Computed values

[PBEsol (partly with r2SCAN force constants) + T-matrix and Boltzmann transport] zincblende InP (F-43m, #216), Ge_P center, q = -1, defect density 1×10²⁰ cm⁻³, RTA at 300 K, without phonon-carrier scattering (remark: the same calculation in r2SCAN missed its lab check on dopants that give free carriers; the defect's scattering is probably a little low): phonon frequency (below which 50% of the heat is carried) = 1.2 THz, phonon mean free path (below which 50% of the heat is carried) = 390 nm
[HSE06 (partly with r2SCAN force constants) + T-matrix and Boltzmann transport] ZnInGaO4 (R3m), P on O's site, ordered model, (3 Ga + 1 Zn)-coordinated O site, charge -1, no free-carrier scattering, 1e20 defects/cm³, 300 K, relaxation-time approximation (remark: the same calculation in r2SCAN missed its lab check on dopants that give free carriers; the defect's scattering is probably a little low; the real, disordered material conducts heat much less well): phonon frequency (below which 50% of the heat is carried) = 1.3 THz, phonon mean free path (below which 50% of the heat is carried) = 240 nm
[PBEsol (partly with r2SCAN force constants) + T-matrix and Boltzmann transport] cubic AsGa, V_As, q = +1, defect density 1×10²⁰ cm⁻³, RTA at 300 K, without phonon-carrier scattering (remark: the same calculation in r2SCAN missed its lab check on dopants that give free carriers; the defect's scattering is probably a little low; a lower structure may have been missed; this charge state may not be the stable one): phonon frequency (below which 50% of the heat is carried) = 1.0 THz, phonon mean free path (below which 50% of the heat is carried) = 190 nm
[r2SCAN + T-matrix and Boltzmann transport] wurtzite AlN (P6_3mc, #186), Mn_Al center, 300 K, defect conc. 1E20/cm3, q = -1, 5 unpaired e⁻, relaxation-time approx., excl. free-carrier scattering (remark: this method missed its lab check on dopants that give free carriers; the defect's scattering is probably a little low; leaves out scattering by the defect's spin or reorientation): phonon frequency (below which 50% of the heat is carried) = 3.3 THz, phonon mean free path (below which 50% of the heat is carried) = 560 nm
[HSE06 (partly with r2SCAN force constants) + T-matrix and Boltzmann transport] α-Al2O3 (R-3c), S on O's site, neutral, 1e20 defects/cm³, 300 K, relaxation-time approximation (remark: the same calculation in r2SCAN missed its lab check): phonon frequency (below which 50% of the heat is carried) = 4.3 THz, phonon mean free path (below which 50% of the heat is carried) = 61 nm
[HSE06 (partly with r2SCAN force constants) + T-matrix and Boltzmann transport] zincblende AlAs (F-43m, #216), F_As center, within the RTA at T = 300 K, neutral vacancy-interstitial-type complex with fluorine off-center, concentration 1x10^20 cm^-3 (remark: the same calculation in r2SCAN missed its lab check): phonon frequency (below which 50% of the heat is carried) = 1.5 THz, phonon mean free path (below which 50% of the heat is carried) = 370 nm
[r2SCAN + T-matrix and Boltzmann transport] zincblende BP, Be_B center, q = -1, defect density 1×10²⁰ cm⁻³, RTA at 300 K, without phonon-carrier scattering (remark: this method missed its lab check on dopants that give free carriers): phonon frequency (below which 50% of the heat is carried) = 4.7 THz, phonon mean free path (below which 50% of the heat is carried) = 690 nm
[r2SCAN + T-matrix and Boltzmann transport] c-Si, Ta_Si center, 300 K, defect conc. 1E20/cm3, q = -1, 2 unpaired e⁻, relaxation-time approx., excl. free-carrier scattering (remark: this method missed its lab check on dopants that give free carriers; leaves out scattering by the defect's spin or reorientation): phonon frequency (below which 50% of the heat is carried) = 3.1 THz, phonon mean free path (below which 50% of the heat is carried) = 91 nm